Relaxed structures from a DFT study of interstitial Cu in HfZrO4 (P-1)

They can include metastable forms and reference structures, such as a clean host or a free molecule. Learned potentials proposed many of the starting structures, and made any amorphous part.

A periodic cell (CuHf12O48Zr12, charge +1), relaxed in r2SCAN with forces of up to 0.13 eV/Å left:
73
Lattice="-6.0065 5.1987 -5.2178 -6.0416 -5.2094 -5.2139 -3.3502 0.0228 10.493" pbc="T T T"
O -8.52 -0.896 -7.018
Zr -10.258 0.193 -6.712
Hf -7.359 -2.392 -6.299
Hf -7.369 2.813 -6.318
O -9.087 1.743 -6.037
O -10.917 -1.291 -5.32
O -6.273 -3.932 -5.096
O -11.393 1.276 -5.089
O -6.318 1.313 -5.148
O -8.093 -1.741 -4.418
O -8.119 3.471 -4.427
Hf -9.831 -2.806 -4.111
Hf -9.832 2.39 -4.125
Zr -12.052 -0.224 -3.685
Zr -6.948 -0.2 -3.687
O -8.66 0.883 -3.419
O -10.458 -1.353 -2.705
O -5.317 -1.387 -2.728
O -5.331 3.838 -2.726
O -5.839 -3.872 -2.477
O -5.795 1.345 -2.499
O -10.965 1.364 -2.477
O -12.76 -0.873 -1.765
O -7.632 -0.869 -1.782
O -2.498 -0.849 -1.811
O -7.633 4.322 -1.786
Zr -14.472 0.226 -1.462
Zr -9.38 0.221 -1.499
Zr -4.23 0.236 -1.474
Hf -6.469 -2.389 -1.072
Hf -6.455 2.816 -1.081
O -8.186 -3.454 -0.784
O -8.175 1.744 -0.805
O -3.024 1.743 -0.801
O -10.032 -1.281 -0.087
O -4.896 -1.265 -0.103
O -10.5 1.277 0.119
O -5.351 1.287 0.131
O -12.377 -1.72 0.82
O -7.207 -1.731 0.826
O -7.204 3.473 0.807
Hf -8.92 -2.797 1.111
Hf -8.929 2.404 1.074
Zr -11.161 -0.234 1.533
Zr -6.015 -0.213 1.544
Zr -0.92 -0.23 1.521
O -7.774 -4.321 1.826
O -12.9 0.827 1.846
O -7.756 0.895 1.784
O -2.627 0.892 1.806
O -9.577 -1.343 2.525
O -4.448 -1.349 2.518
O -9.512 3.856 2.542
O -10.099 1.397 2.709
O -4.934 1.364 2.747
O -10.058 -3.834 2.783
O -6.769 -0.86 3.469
Zr -8.531 0.286 3.632
Zr -3.342 0.24 3.721
Hf -5.573 -2.385 4.148
Hf -5.562 2.821 4.157
O -7.305 1.762 4.429
O -7.294 -3.453 4.481
O -4.002 -1.264 5.133
O -9.094 -1.221 5.156
O -9.133 3.949 5.155
O -4.456 1.293 5.369
Cu -7.558 -0.336 5.997
O -6.254 -1.807 6.131
Hf -8.075 2.447 6.323
Hf -8.062 -2.919 6.397
Zr -4.999 -0.189 6.819
O -6.777 0.994 7.081

A periodic cell (CuHf12O48Zr12, charge -1), relaxed in r2SCAN with forces of up to 0.11 eV/Å left:
73
Lattice="-6.0065 5.1987 -5.2178 -6.0416 -5.2094 -5.2139 -3.3502 0.0228 10.493" pbc="T T T"
O -8.545 -0.861 -7.004
Zr -10.296 0.217 -6.705
Hf -7.403 -2.404 -6.322
Hf -7.31 2.796 -6.329
O -9.065 1.722 -6.01
O -10.934 -1.265 -5.285
O -6.335 -3.933 -5.107
O -11.395 1.278 -5.083
O -6.224 1.274 -5.053
O -8.121 -1.745 -4.373
O -8.084 3.429 -4.378
Hf -9.836 -2.811 -4.09
Hf -9.817 2.395 -4.122
Zr -6.943 -0.197 -3.683
Zr -12.054 -0.227 -3.641
O -8.668 0.875 -3.392
O -10.446 -1.357 -2.676
O -5.359 -1.342 -2.721
O -5.311 3.853 -2.675
O -5.861 -3.842 -2.485
O -10.954 1.377 -2.464
O -5.852 1.374 -2.453
O -7.647 -0.856 -1.754
O -7.633 4.326 -1.763
O -12.7 -0.839 -1.69
O -2.429 -0.715 -1.613
Zr -9.378 0.233 -1.465
Zr -4.23 0.243 -1.488
Zr -14.493 0.215 -1.425
Hf -6.485 -2.382 -1.068
Hf -6.481 2.819 -1.024
O -8.186 -3.475 -0.783
O -3.099 1.818 -0.79
O -8.206 1.753 -0.746
O -10.011 -1.286 -0.058
O -4.899 -1.283 -0.108
O -5.37 1.294 0.142
O -10.536 1.252 0.159
O -7.23 -1.739 0.806
O -12.318 -1.764 0.904
O -7.217 3.489 0.856
Hf -8.939 -2.849 1.135
Hf -8.981 2.417 1.191
Zr -6.043 -0.212 1.508
Zr -0.912 -0.248 1.533
Zr -11.117 -0.275 1.587
O -12.944 0.874 1.8
O -7.717 0.902 1.836
O -2.64 0.868 1.807
O -7.738 -4.301 1.862
Cu -11.734 2.403 1.889
O -9.574 -1.398 2.544
O -4.429 -1.339 2.509
O -9.31 3.906 2.645
O -10.066 -3.845 2.789
O -4.936 1.363 2.769
O -9.898 1.226 2.859
O -6.755 -0.923 3.345
Zr -3.365 0.221 3.748
Zr -8.397 0.21 3.807
Hf -5.592 -2.355 4.137
Hf -5.539 2.812 4.201
O -7.309 -3.428 4.474
O -7.249 1.747 4.506
O -9.233 -1.269 5.143
O -4.034 -1.296 5.138
O -9.084 3.952 5.232
O -4.446 1.262 5.381
O -6.606 -1.463 5.857
Hf -8.191 -2.753 6.291
Hf -8.027 2.4 6.406
Zr -5.12 -0.286 6.893
O -6.863 0.907 7.133

A periodic cell (CuHf12O48Zr12, atomic moments summing to 0.8 μB), relaxed in r2SCAN with forces of up to 0.11 eV/Å left:
73
Lattice="-6.0065 5.1987 -5.2178 -6.0416 -5.2094 -5.2139 -3.3502 0.0228 10.493" pbc="T T T"
O -8.535 -0.868 -7.012
Zr -10.278 0.211 -6.698
Hf -7.397 -2.402 -6.309
Hf -7.3 2.841 -6.243
O -9.058 1.744 -6.018
O -10.921 -1.268 -5.289
O -6.328 -3.935 -5.105
O -11.386 1.279 -5.08
O -6.247 1.277 -5.076
O -8.115 -1.747 -4.382
O -8.087 3.449 -4.361
Hf -9.834 -2.815 -4.095
Hf -9.823 2.396 -4.115
Zr -6.943 -0.207 -3.68
Zr -12.042 -0.219 -3.645
O -8.669 0.873 -3.398
O -10.45 -1.358 -2.68
O -5.355 -1.352 -2.716
O -5.307 3.844 -2.673
O -5.851 -3.845 -2.478
O -10.956 1.375 -2.458
O -5.844 1.364 -2.468
O -7.645 -0.858 -1.753
O -12.713 -0.84 -1.699
O -2.449 -0.767 -1.672
O -7.625 4.333 -1.747
Zr -9.376 0.231 -1.469
Zr -4.238 0.231 -1.494
Zr -14.486 0.222 -1.437
Hf -6.48 -2.38 -1.058
Hf -6.457 2.819 -1.04
O -8.187 -3.467 -0.774
O -8.195 1.759 -0.761
O -3.081 1.787 -0.79
O -10.021 -1.289 -0.069
O -4.899 -1.277 -0.097
O -5.374 1.29 0.141
O -10.532 1.268 0.173
O -7.219 -1.739 0.832
O -12.328 -1.788 0.888
O -7.193 3.476 0.856
Hf -8.928 -2.836 1.13
Hf -8.926 2.425 1.146
Zr -6.038 -0.207 1.529
Zr -11.137 -0.313 1.551
Zr -0.899 -0.226 1.559
O -12.948 0.843 1.798
O -7.761 0.887 1.831
O -2.633 0.875 1.823
O -7.75 -4.315 1.852
Cu -11.676 2.34 1.95
O -9.572 -1.369 2.54
O -4.446 -1.341 2.518
O -9.374 3.899 2.628
O -10.069 -3.831 2.784
O -10.027 1.328 2.8
O -4.941 1.36 2.761
O -6.76 -0.87 3.42
Zr -3.357 0.226 3.748
Zr -8.459 0.235 3.764
Hf -5.597 -2.355 4.137
Hf -5.554 2.803 4.18
O -7.318 -3.416 4.466
O -7.286 1.757 4.476
O -9.196 -1.261 5.149
O -4.034 -1.289 5.15
O -9.086 3.962 5.237
O -4.455 1.271 5.377
O -6.508 -1.574 5.967
Hf -8.187 -2.772 6.307
Hf -8.031 2.389 6.397
Zr -5.101 -0.23 6.865
O -6.867 0.893 7.107

A periodic cell (CuHf12O48Zr12, charge +2, atomic moments summing to 0.9 μB), relaxed in r2SCAN with forces of up to 0.18 eV/Å left:
73
Lattice="-6.0065 5.1987 -5.2178 -6.0416 -5.2094 -5.2139 -3.3502 0.0228 10.493" pbc="T T T"
O -8.526 -0.857 -7.016
Zr -10.274 0.221 -6.712
Hf -7.404 -2.404 -6.291
Hf -7.374 2.809 -6.265
O -9.097 1.758 -6.018
O -10.924 -1.285 -5.315
O -6.272 -3.923 -5.089
O -11.403 1.274 -5.079
O -6.292 1.278 -5.144
O -8.118 -1.766 -4.406
O -8.104 3.453 -4.382
Hf -9.85 -2.819 -4.119
Hf -9.833 2.383 -4.109
Hf -4.753 2.429 -4.123
Zr -12.052 -0.232 -3.682
Zr -6.941 -0.228 -3.698
O -8.659 0.862 -3.423
O -10.466 -1.375 -2.701
O -5.324 -1.351 -2.722
O -5.327 3.854 -2.706
O -5.856 -3.838 -2.477
O -10.958 1.343 -2.474
O -5.792 1.357 -2.51
O -7.628 -0.875 -1.772
O -2.469 -0.846 -1.771
O -7.627 4.336 -1.76
O -12.751 -0.886 -1.727
Zr -9.363 0.205 -1.502
Zr -4.253 0.191 -1.509
Zr -14.438 0.234 -1.411
Hf -6.468 -2.39 -1.059
Hf -6.453 2.815 -1.072
O -8.2 -3.445 -0.77
O -8.18 1.743 -0.798
O -3.074 1.743 -0.838
O -10.05 -1.287 -0.089
O -4.899 -1.268 -0.091
O -10.513 1.28 0.119
O -5.378 1.269 0.129
O -12.395 -1.765 0.836
O -7.19 3.444 0.834
O -7.206 -1.739 0.872
Hf -8.915 -2.806 1.115
Hf -8.913 2.39 1.083
Zr -11.24 -0.224 1.509
Zr -6.024 -0.191 1.546
Zr -0.917 -0.206 1.538
O -7.791 -4.35 1.842
O -12.929 0.893 1.825
O -7.806 0.852 1.812
O -2.651 0.873 1.808
O -4.487 -1.358 2.548
O -9.627 -1.349 2.502
O -9.467 3.815 2.607
O -10.169 1.407 2.704
O -10.043 -3.837 2.813
O -4.955 1.349 2.762
O -6.803 -0.841 3.542
Zr -8.731 0.222 3.597
Zr -3.336 0.228 3.736
Hf -5.527 -2.432 4.161
Hf -5.534 2.823 4.154
O -7.305 1.676 4.446
O -7.276 -3.426 4.483
O -9.158 -1.248 5.141
O -3.988 -1.277 5.179
O -9.122 3.939 5.194
Cu -6.817 0.006 5.267
O -4.468 1.27 5.391
O -6.32 -1.662 6.086
Hf -8.096 -2.802 6.377
Zr -4.899 -0.197 6.933
O -6.83 0.857 6.986
